the reaction CH3C(O)O* → CH2C(O)O* + H* on Ir(111) precovered with 9.7 O per nm², 1.03 nm² cell by rev-vdW-DF2 (remark: this method missed its lab check on clean surfaces' barriers; the layer rearranges into a higher form than its reference, and a lower one may exist; the barrier may be too high, as the path starts above the reactants' lowest state; the search may have missed a lower arrangement of the layer) → activation barrier from the adsorbed reactant 1.96 eV, reverse activation barrier from the separately adsorbed products 0.69 eV
single gas-phase pair of neutral I and Bi atoms, lowest state found, referenced to the free atoms by scalar-relativistic LDA (remark: not checked against measurements; lacks spin-orbit coupling, which matters here) → interaction energy (1.2 Å apart) 164.5 eV, interaction energy (1.3 Å apart) 110.1 eV, interaction energy (1.4 Å apart) 74.40 eV, interaction energy (1.5 Å apart) 50.41 eV, interaction energy (1.6 Å apart) 33.91 eV, interaction energy (1.8 Å apart) 14.28 eV